At the r2SCAN with independent particles and HSEsol's gap level, orthorhombic Ge₁₅Si₃Se₂₈S₈ in P222 (gap: own, wavelength: 589, thickness: 500) shows a spread of the onset of absorption between polarisations of 0.08 eV, an absorption coefficient at 589 nm of 0.00 per μm, a limiting solar efficiency of a film 500 nm thick of 17.0 % and an electronic permittivity by independent particles of 4.17.
According to r²SCAN, monoclinic Sc₄TiO₈ in Cm has a largest piezoelectric shear coefficient of 6.3 pC/N and a largest coupling of a shear thickness vibration of 1.5 %.
According to r²SCAN, the (110) surface of ZnSb2O4 in P42/mbc has an ionization energy of 6.35 eV.
According to HSE06, NaFeAlH6 in P42/mmc has a calculated band gap of 2.96 eV.
According to r²SCAN, Ti3Mn2NiSb3 in Imm2 has a magnetic moment of 0.32 μB per atom.
At the Boltzmann equation in r2SCAN level, alpha-nickel sulphide (temperature: 300) (remark: without scattering by spins) shows a mean lattice thermal conductivity in r2SCAN at 300 K of 6.1 W/(m K), a lattice thermal conductivity in its worst direction at 300 K by the Boltzmann equation in r2SCAN of 6.05 W/(m K) and a ratio of the best direction's lattice thermal conductivity to the worst's at 300 K by the Boltzmann equation in r2SCAN of 1.02.
At the DD-r2SCANH with spin-orbit coupling level, trigonal MgWSiO₆ in P312 shows an excess of the least direct gap over the band gap by DD-r2SCANH of 0.45 eV.
At the HSE06 level, ZnNiSe2 in Pmm2 shows a calculated least direct gap of 1.90 eV.
According to r2SCAN+rVV10, cubic Cu₃TiTe₄ in P-43m has a density of 6.22 g/cm³, an energy above competing phases of 8 meV/atom, a cohesive energy of 3.77 eV/atom and a states at Fermi level of 0.85 per eV per atom.
At the PBEsol level, the orthorhombic MgHfNbN₃(103) surface in Imm2 shows a surface energy of 1.40 J/m².
According to HSE06, Rb3CuO2F2 in Pmma has a calculated least direct gap of 3.44 eV and a calculated band gap with spin-orbit coupling of 3.08 eV.
At the r2SCAN+rVV10 level, trigonal magnesium hydroxide bromide in P-3m1 shows a formation energy of -1.71 eV per atom.